DFT results

[r2SCAN ΔSCF on r2SCAN+rVV10 geometries] amorphous SiO2 after drying, with 1.4 free OH/nm² and exposed, strained Si centers, C atom (bonded to 3 H and S) of intact adsorbed MeSH, adsorbed at an areal density of 0.69/nm² (remark: not checked against measurements; one small patch, and a learned potential made the glass; the surface is metastable, as it has a lower form): core-level C 1s binding-energy shift (relative to C bonded to 3 H and S in gaseous MeSH) = 0.61 eV, initial-state part of the C 1s shift (relative to C bonded to 3 H and S in gaseous MeSH) = 1.51 eV, final-state (screening) part of the C 1s shift (relative to C bonded to 3 H and S in gaseous MeSH) = -0.90 eV